compound; system; theory; remark; result
O vacancy in the vicinity of the a-InGa3Zn2O8/a-Al2O3 interface; 2.3 Å into the amorphous InGa3Zn2O8 from interface 2, total charge +1, reaction: H in the O vacancy → the vacancy + H on a nearby anion; HISS; "one path at one site in one model; the products have a lower arrangement; not checked against measurements"; "reverse barrier 0.86 eV; reaction energy (final less initial state) 0.72 eV"
otherwise clean Si(001)-2×1 at ε∥ = −1.5%; "reaction SiH2* → SiH* + H* (decomposition of an adsorbed fragment; the group's H moves to a surface Si atom that is bonded to its site) bridging neighbouring atoms of two dimers in one row (Si and Si), surface cell area 2.29 nm²"; RPBE//r²SCAN+rVV10; "r2SCAN+rVV10 missed its lab check on barriers; a spin crossing wasn't calculated; a state with two lone dangling bonds may have a lower, spin-polarized form; its electronic state is in doubt"; reverse barrier 0.71 eV
β-Si3N4(10-10) with 4.5 NH2 and 4.5 NH per nm²; etch step (*N)3Si(NH2) + HF(g) + HF(g) → (*N)2SiF(NH2) + *NH + HF(g) (HF breaking the Si-N back bond, with a second HF as the proton's relay), 1.32 nm² cell; HSE06-D3(BJ)//r²SCAN+rVV10; "r2SCAN+rVV10 missed its lab check on barriers; a higher saddle may lie on the way; a lower path may exist; the saddle covers only a later part of the step; the saddle covers only part of the step"; reverse barrier (from the adsorbed products) 1.47 eV
O vacancy in the vicinity of the a-In3GaZn2O8/a-HfO2 interface; 6.3 Å into the amorphous In3GaZn2O8 from interface 2, total charge +2, reaction: H in the O vacancy + H on a nearby anion → the vacancy + H2; r2SCAN meta-GGA; "one path at one site in one model; the products have a lower arrangement; not checked against measurements"; "reverse barrier 0.03 eV; reaction energy (final less initial state) 1.39 eV"
an O vacancy near the interface of amorphous Al2O3 on bixbyite In2O3(001); 7.2 Å into the bixbyite In2O3 from interface 2, total charge 0, reaction: the O vacancy + H2 → 2 H on its cations; HISS; "one path at one site in one model; an end point may not be fully relaxed; not checked against measurements"; reverse barrier 1.62 eV
α-cristobalite SiO2(101) with 4.9 F per nm²; etch step (*O)3SiF + ClF3(g) → (*O)2SiF2 + *OClF2 (ClF3 breaking the Si-O back bond), 1.63 nm² cell; HSE06-D3(BJ)//r²SCAN+rVV10 with a ωB97M-V cluster correction; "r2SCAN+rVV10 missed its lab check on barriers; a lower path may exist; other bonds change too"; reverse barrier 0.33 eV
O vacancy near the interface of La-doped HfO2/SiO2 on Si(001); 1.8 Å into the amorphous HfO2 from interface 2, the first interface of SiO2 with HfO2, total charge +1, reaction: H in the O vacancy → the vacancy + H on a nearby anion; HSE06 hybrid DFT; "one path at one site in one model; the products have a lower arrangement; not checked against measurements"; "reverse barrier 0.69 eV; reaction energy (final less initial state) 2.45 eV"
Si0.5Ge0.5(100)-(2×1), with one H on each dimer atom; "etch step (*Si)Ge(OH)3 + H2O(g) → *SiH + Ge(OH)4(g) (H2O breaking the last Ge-Si back bond; once the site has reacted with 2 H2O), at the Ge that starts bonded to O at 1.78, O at 1.79, O at 1.80 and Si at 2.39 Å, whose 2.39 Å bond breaks, 1.22 nm² cell"; RPBE//r²SCAN+rVV10; "r2SCAN+rVV10 missed its lab check on barriers; a higher saddle may lie on the way; may include the relief of strain in an etched pit; one random arrangement of the alloy; the saddle covers only part of the step"; reverse barrier (from the adsorbed products) 1.88 eV
an O vacancy near the interface of SiO2 on 4H-SiC(11-20); 0.0 Å into the amorphous SiO2 from interface 1, total charge 0, reaction: Si-Si + H2 → Si-H + H-Si; RPBE; "one path at one site in one model; may include a change elsewhere in the stack; not checked against measurements"; reverse barrier 1.66 eV
Re(0001) with 8.6×10¹⁴ cm⁻² O adsorbed on the terrace; etch step *ReO + *O → ReO2(g) (the Re is an adatom, and takes O from the terrace), surface unit cell of 1.05 nm²; rev-vdW-DF2//r²SCAN+rVV10; "not checked against measurements; a structure isn't fully relaxed"; reverse barrier (from the adsorbed products) 0.47 eV
N-vacancy defect near the interface between Al2O3 and Al0.25Ga0.75N(0001); 1.5 Å into the Al0.25Ga0.75N from interface 1, the Ga face, (0001), of Al0.25Ga0.75N against Al2O3, total charge +2, reaction: H in the N vacancy → the vacancy + H on a nearby anion; r2SCAN meta-GGA; "one path at one site in one model; the products have a lower arrangement; not checked against measurements"; "reverse barrier 0.81 eV; reaction energy (final less initial state) 1.03 eV"
O vacancy in the vicinity of the a-InGaZnO4/a-SiO2 interface; 6.3 Å into the amorphous InGaZnO4 from interface 2, total charge 0, reaction: the O vacancy + H2 → 2 H on its cations; RPBE; "one path at one site in one model; the products have a lower arrangement; not checked against measurements"; reverse barrier 0.44 eV
a Ga dangling bond (backed by two As and one O) near the interface of Al2O3 on Ga-terminated GaAs(001); 0.8 Å into the GaAs from interface 1, the upper cation-terminated (001) face of GaAs against Al2O3, total charge +1, reaction: Ga-H + H in a bond of the channel → bare Ga + H2; HSE06 hybrid DFT; "one path at one site in one model; the bonds that change differ from those named; not checked against measurements"; reverse barrier 1.12 eV
ordinary near-interfacial Si–Si bond in a SiO2-on-Si0.75Ge0.25(001) stack (Si0.75Ge0.25 strained to a∥ = a_Si); 1.6 Å into the Si0.75Ge0.25 from interface 1, total charge 0, reaction: Si-Si + HF → Si-F + H-Si; r2SCAN meta-GGA; "one path at one site in one model; the products have a lower arrangement; not checked against measurements"; "reverse barrier 1.62 eV; reaction energy (final less initial state) 0.33 eV"
an O vacancy near the interface of amorphous Al2O3 on β-Ga2O3(-201); 3.1 Å into the amorphous Al2O3 from interface 1, total charge +1, reaction: H in the O vacancy → the vacancy + H on a nearby anion; r2SCAN meta-GGA; "one path at one site in one model; not checked against measurements"; reverse barrier 0.17 eV
Ge dangling-bond defect of the Ge_2O≡Ge type near the interface of HfO2 on Ge(001); 0.4 Å into the Ge from interface 2, the lower (001) face of Ge against HfO2, total charge +1, reaction: Ge-H + H on an anion → bare Ge + H2; HSE06 hybrid DFT; "one path at one site in one model; the bonds that change differ from those named; may include a change elsewhere in the stack; the end differs between HSE06 and r2SCAN; not checked against measurements"; "reverse barrier 0.21 eV; reaction energy (final less initial state) 2.11 eV"
an As dangling bond (backed by one Al, one Ga and one In) near the interface of Al2O3 on As-terminated In0.5Ga0.5As(001); 1.0 Å into the In0.5Ga0.5As from interface 2, the lower As-terminated (001) face of In0.5Ga0.5As against Al2O3, total charge 0, reaction: As• + H2 → As-H + H; RPBE; "one path at one site in one model; the released atom ends up bonded, not free; the end is hardly a minimum; no saddle lies above both ends; not checked against measurements"; reverse barrier 0.00 eV
structural model 3 of the Si(001)/SiO2 interface; Si dangling bond (backed by three Si, a model of the Pb1 centre) near the interface, 1.0 Å into the Si from interface 1, total charge +1, reaction: Si-H → bare Si + H in a nearby bond; HISS; "one path at one site in one model; the same calculation in HSE06 missed its lab check"; reverse barrier 0.64 eV
host Al-O bond close to the interface of an amorphous Al2O3 film on amorphous SiO2; 0.6 Å into the amorphous Al2O3 from interface 1, total charge 0, reaction: Al-O + H2O → Al-OH + H-O; r2SCAN meta-GGA; "one path at one site in one model; the bonds that change differ from those named; an end point may not be fully relaxed; more than one step, with one saddle converged; the path dips below its end; not checked against measurements"; reverse barrier 0.22 eV
non-crystalline HfO2 with 6.7 F atoms per square nanometre; etch step *HfF4 + HF(g) → *HfF4-F + H (on 1 O) (HF splitting its H-F bond), initial bond lengths at one Hf site: Hf–O 1.96, 2.03, 2.03 Å, Hf–F 2.16, 2.18, 2.25, 2.43 Å, cell area 1.19 nm²; rev-vdW-DF2//r²SCAN+rVV10; "not checked against measurements; a barrierless path may exist; a higher saddle may lie on the way; one patch of a glass that a learned potential made; one site of one small amorphous model; other bonds change too; the product isn't quite the equation's; the saddle covers only a later part of the step; the saddle covers only part of the step; the surface is metastable, as it has a lower form"; reverse barrier 0.09 eV
regular O atom near the a-HfO2/a-InGaZn4O7 interface; 2.9 Å into the amorphous InGaZn4O7 from interface 2, total charge +1, reaction: O-H → H on another O, sought towards the channel's middle; r2SCAN meta-GGA; "one path at one site in one model; not checked against measurements"; reverse barrier 0.17 eV
O-vacancy defect near the interface between Al2O3 and GaN(0001); 0.8 Å into the amorphous Al2O3 from interface 1, the Ga face, (0001), of GaN against Al2O3, total charge +1, reaction: H in the O vacancy → the vacancy + H on a nearby anion; r2SCAN meta-GGA; "one path at one site in one model; the products have a lower arrangement; not checked against measurements"; "reverse barrier 0.63 eV; reaction energy (final less initial state) 1.85 eV"
O vacancy in the vicinity of the a-InGaZnO4/a-Al2O3 interface; 2.5 Å into the amorphous InGaZnO4 from interface 2, total charge +1, reaction: H in the O vacancy → the vacancy + H on a nearby anion; HISS; "one path at one site in one model; a doubtful saddle; an end point may not be fully relaxed; may include a change elsewhere in the stack; no saddle lies above both ends; more than one step, with one saddle converged; the products have a lower arrangement; not checked against measurements"; reverse barrier 0.00 eV
clean (0001) facet of α-Al2O3; "etch step *Al + *OH + HF(g) → *Al-F + H2O(g) (HF turning OH into H2O; once the site has reacted with 1 HF), surface unit cell of 1.37 nm²"; RPBE//r²SCAN+rVV10; "not checked against measurements; a barrierless path may exist; a higher saddle may lie on the way; a lower path may exist; a surface atom is also pulled from its site; the saddle covers only a later part of the step; the saddle covers only part of the step"; reverse barrier (from the adsorbed products) 0.97 eV
W(110) with 3.5×10¹⁴ cm⁻² Cl adsorbed on the terrace; etch step *WCl3 + *Cl → WCl4(g) (the W is an adatom, and takes Cl from the terrace), surface unit cell of 1.13 nm²; r²SCAN+rVV10; "not checked against measurements; a higher saddle may lie on the way; a structure isn't fully relaxed"; reverse barrier (from the adsorbed products) 0.14 eV
regular O atom near the a-Al2O3/a-InGaZn4O7 interface; 1.9 Å into the amorphous Al2O3 from interface 1, total charge +1, reaction: O-H → H on another O, sought towards the channel's middle; HISS; "one path at one site in one model; the products have a lower arrangement; not checked against measurements"; "reverse barrier 0.77 eV; reaction energy (final less initial state) 0.99 eV"
Ru(0001) surface, no adsorbates or surface termination groups; reaction SiCl4 → SiCl3* + Cl* (dissociative adsorption), surface cell area 1.01 nm²; rev-vdW-DF2//r²SCAN+rVV10; "r2SCAN+rVV10 missed its lab check on barriers; other bonds change too"; reverse barrier 2.73 eV
(000-1) surface of GaN, hydrogen-terminated away from the reaction site; reaction CH3* + H* → CH4(g) (recombinative desorption) at two neighbouring top atoms (N-CH3 and N-H), 3/4 ML H, 1.05 nm² supercell; HSE06-D3(BJ)//r²SCAN+rVV10; "r2SCAN+rVV10 missed its lab check on barriers; a higher saddle may lie on the way; a spin crossing wasn't calculated; its electronic state is in doubt; the saddle covers only part of the step"; reverse barrier (from the adsorbed products) 0.41 eV
hydroxylated anatase TiO2(001), with 4.7 terminal OH per nm²; reaction O-H* + InMe3 → O-InMe2* + CH4 (first ligand exchange), 1.28 nm² cell; r²SCAN+rVV10; "this method missed its lab check on barriers; other bonds change too"; reverse barrier (from the adsorbed products) 1.48 eV
amorphous InGaZnO4 with an OH coverage of 6.9 nm⁻²; etch step *In + *OH + HF(g) → *In-F + H2O(g) (HF turning OH into H2O, with its F going to In), surface unit cell of 1.16 nm²; r²SCAN+rVV10; "not checked against measurements; a higher saddle may lie on the way; one patch of a glass that a learned potential made; the saddle covers only a later part of the step; the saddle covers only part of the step; the surface is metastable, as it has a lower form"; reverse barrier (from the adsorbed products) 0.11 eV
two-Si-backed N dangling-bond trap near Si3N4 on polar-face GaN; 3.3 Å into the amorphous Si3N4 from interface 2, the N face, (000-1), of GaN against Si3N4, total charge 0, reaction: N-H → bare N + H on a nearby anion; r2SCAN meta-GGA; "one path at one site in one model; not checked against measurements"; reverse barrier 0.44 eV
O vacancy in the vicinity of the a-In2O3/a-HfO2 interface; 5.4 Å into the amorphous HfO2 from interface 1, total charge +1, reaction: H in the O vacancy → the vacancy + H on a nearby anion; HSE06 hybrid DFT; "one path at one site in one model; an end point may not be fully relaxed; the products have a lower arrangement; not checked against measurements"; "reverse barrier 0.42 eV; reaction energy (final less initial state) 1.92 eV"